Simulation summary

Calculations on In3GaAlAs5 in Cm with PBEsol yield a heat of formation of -0.26 eV/atom. With PBEsol on HSE06 bands + spin-orbit coupling, we obtain for CdZnS2 in R3m (uniaxially strained by -0.8% along [0001]) a directionally averaged electron mobility at 300 K of 401.8 cm² V⁻¹ s⁻¹, a μe along the stress axis at 300 K of 419.3 cm² V⁻¹ s⁻¹, a mean electron mobility transverse to the applied stress at 300 K of 393.0 cm² V⁻¹ s⁻¹, a Tr(μh)/3 at T = 300 K of 34.24 cm² V⁻¹ s⁻¹, a hole mobility along the stress direction at 300 K of 19.05 cm² V⁻¹ s⁻¹ and a mean hole mobility transverse to the applied stress at 300 K of 41.84 cm² V⁻¹ s⁻¹. Calculations on Ba6NaCd2In3 in Immm with HSE06 yield a density of states within about 0.4 eV of the Fermi energy of 0.710 states/eV per atom. With HISS+SOC, we obtain for LaNiAl4Ge2 in R-3m (under biaxial strain of +2% in the (0001) plane, other dimensions fixed) a density of states within about 0.2 eV of the Fermi energy of 0.168 states/eV per atom, a strain energy per atom of 10.81 meV/atom and a mean in-plane normal stress in the tension-positive convention of 4.291 GPa. Calculations on AgErS2 in R-3m with PBEsol yield a cell volume per atom of 19.9 Å³/atom. With HSE06, we obtain for AgCu2PS4 in Pmn2_1 (uniaxially strained by +0.8% along [010]) a computed band gap of 2.44 eV. With r2SCAN, we obtain for CaF2-type FeSi2 (under biaxial strain of +3.6% in the (001) plane, other dimensions fixed) (remark: doubtful: differences from other cells or methods may come from unequal k-meshes, smearings or other settings) a lowest optical-branch frequency at the BZ center (negative for an imaginary mode) of 260.0 cm^-1. Calculations on SrAgIrGe2 in I-4m2 with PBEsol yield a cell volume per atom of 19.7 Å³/atom. With PBEsol, we obtain for TaFeIr2 in I-4m2 (remark: not the ground state) a C12 of 252.0 GPa, a C13 of 190.4 GPa, a C33 of 401.7 GPa, a C44 of 198.7 GPa, a maximum atom-resolved spin moment of 0.804 μB and a Poisson's ratio (Voigt–Reuss–Hill average) of 0.261. Calculations on In2AsP in Cm with PBEsol yield a cell volume per atom of 26.7 Å³/atom. Calculations on Sb3GaN2As2 in Amm2 with PBEsol yield a computed band gap of 0.00 eV. Calculations on Li3TaSe2Te2 in Cmm2 with HISS (remark: doubtful) yield a CBM effective mass of 1.30 m0. Calculations on ZrGe in Pnma with HSE03 yield a computed band gap of 0.00 eV. In the lab, it shows a band gap of 0 eV (metallic, no gap). Calculations on Mg3TiRh4 in P4/mmm with PET-OMat-S (machine-learned potential) yield a cell volume per atom of 15.0 Å³/atom. With r2SCAN, we obtain for Ni6SnSb in P-6m2 a density of 9.815 g/cm³, a ⟨dNN⟩ of 2.551 Å, a unit-cell edge length a of 5.233 Å, a c-axis length of 4.227 Å, an average nearest-neighbor distance around Sn (CN = 12) of 2.624 Å and an average nearest-neighbor distance around Sb (CN = 12) of 2.621 Å. With HSE12s+SOC, we obtain for LaPdGeP in P4/nmm a density of states within about 0.2 eV of the Fermi energy of 0.355 states/eV per atom.